Simulation summary

| Crystal | Symmetry | Case | Method | Remark | Result |
|---|---|---|---|---|---|
| iridium oxide (IrO₂) | P4₂/mnm | (001) facet, film thickness 4.7 Å | DFT (PBEsol) | - | density of states within about 0.2 eV of the Fermi level 1.019 states/eV per atom |
| InSc₂YN₄ | I4/mmm | - | PET-OMAD-S (machine-learned potential) | - | volume 12.4 Å³ per atom |
| PbGe₇ | P3m1 | neutral Pb vacancy defect (Vac_Pb), 32-atom supercell | DFT-LDA | - | density of states within about 0.4 eV of the Fermi level 0.282 states/eV per atom |
| NbTaCP(112̄0) | P6̄m2 | film thickness 8.1 Å | SevenNet-l3i5 (machine-learned potential) | doubtful: the cells may differ in a second way, such as a distortion that only some of them made, so their differences needn't come from the stated change | surface energy 0.65 J/m² |